Crystal	Symmetry	System	Theory	Remark	ΔE_sub [eV]
Rb2MnS2	Ibam	Cu substituting for Mn (Cu_Mn), substitution level 1/6	PW91	not the ground state; doubtful: it includes the strain energy of another functional's geometry	1.21
HfZrSnSe6	P3m1	Sb substituting for Se (Sb_Se) (site 1 of 6), substitution level 1/24	optB86b-vdW	doubtful: it includes the strain energy of another functional's geometry	1.39
Pb4S3Se	R-3m	P substituting for S (site 2 of 2), 1 in 12	r2SCAN+SOC	doubtful: it includes the strain energy of another functional's geometry	1.81
alpha-titanium	-	Hf at a substitutional site (Hf_Ti), (0001)-oriented, in-plane biaxial strain of +1.6%, 1 of 36 sites doped	DFT (PBE)	doubtful: it includes the strain energy of another functional's geometry	0.15
Na2MoO4 (sodium molybdate)	I41/amd	vanadium substituting for Mo, substitution level 1/4	DFT (r2SCAN)	-	1.45
GeSi15	Cm	In substituting for Si (In_Si) (site 3 of 15), substitution level 1/45	PET-MAD-S 1.6 (machine-learned potential)	-	0.76
α-hexacelsian (barium aluminosilicate)	-	Sn substituting for Si (Sn_Si), substitution level 1/6	DFT (PBE)	doubtful: it includes the strain energy of another functional's geometry	5.27
GeSi11	P3m1	Sb substituting for Ge, 1 in 4	optB88-vdW	doubtful: it includes the strain energy of another functional's geometry	1.16
TiMoN2	P3m1	vanadium substituting for Mo (site 2 of 2), substitution level 1/8	DFT (LDA)	doubtful: it includes the strain energy of another functional's geometry	-1.19
Ce2ZrS6	P-3m1	Y substituting for Ce (Y_Ce), substitution level 1/8	DFT (PBEsol)	-	0.49
ZnSiN2 (zinc silicon nitride)	R3m	S substituting for N (S_N) (next to 1 Si), substitution level 1/14	PBE+D3(BJ)	doubtful: it includes the strain energy of another functional's geometry	1.95
InGaAl2N4	Pm	Mg substituting for Al (site 2 of 2), 1 in 8	PBEsol+D3	doubtful: it includes the strain energy of another functional's geometry	2.45
SnZnSe2	R3m	Br substituting for Se (next to 3 Sn), 1 in 14	PBEsol+D3(BJ)	doubtful: it includes the strain energy of another functional's geometry	0.38
C15 HfV2	Fd-3m	Ti substituting for V, 1 in 16	DFT (r2SCAN)	-	0.29
Ba2Zr6BCl17	I4/m	Se substituting for Cl (Se_Cl) (site 4 of 4), substitution level 1/17	PET-OMat-S+D3(BJ) (machine-learned potential)	-	2.22
WMoS3Se	P3m1	Fe substituting for Mo (Fe_Mo), substitution level 1/4	rVV10	doubtful: it includes the strain energy of another functional's geometry	2.71